Simulation summary

MgZrN2 (space group R-3m) (-2% biaxial strain in the (0001) plane) was studied in r²SCAN, where its calculated smallest direct gap equals 2.259 eV. Within PBEsol+DMFT, ScIrCoAl (space group #216) is found to have a largest lasting moment of a d shell in the paramagnet of 0.143 μB, a largest instantaneous moment of a d shell of 1.412 μB and a mass enhancement of the quasiparticles of 1.296. L10 NiFe (space group P4/mmm) (+2.4% shear strain between [001] and [100]) was studied in HISS (remark: doubtful: it relaxed to a cell whose proportions differ from the given one's by over 8%), where its calculated band gap equals 0.00 eV. Within Hartree-Fock, KCd2BO3BrCl (space group #146) is found to have a shear modulus (Hill average) of 10.17 GPa, a Young's modulus (Hill average) of 26.80 GPa, an elastic constant C11 of 60.38 GPa, an elastic constant C12 of 20.32 GPa and an elastic constant C13 of 13.88 GPa. Within revTPSS, Li2TaNbO6 (space group #38) is found to have a volume of 14.3 Å³ per atom. Within mTASK, Zn6SSe4Te (space group #156) is found to have a calculated band gap of 1.95 eV. Sn3S2Te (space group #164) (lattice parameters set to Pb3S2Te values) was studied in r²SCAN (remark: doubtful: the gap is so narrow that the bands may be crossed or inverted), where its calculated smallest direct gap equals 0.070 eV. Within HSE06+BSE, Mg3Zn2O5 (space group #12) ((010) biaxial strain, ε = +1.5%) is found to have a binding energy of the lowest direct exciton of 0.456 eV and a refractive index at 589 nm with excitons of 1.911. Within r²SCAN, CdGePAs (space group #160) is found to have a volume of 24.5 Å³ per atom. Within SOGGA, LiAl2 (space group #225) is found to have a calculated band gap of 0.00 eV. Within GGA-PBEsol, CaPd2AsP3 (space group #44) ((001) biaxial strain, ε = -1.2%) (remark: without LO-TO splitting) is found to have a top optical phonon of 526 cm⁻¹. CsLiHgSe2 (space group #119) was studied in MS1, where its calculated band gap equals 1.24 eV.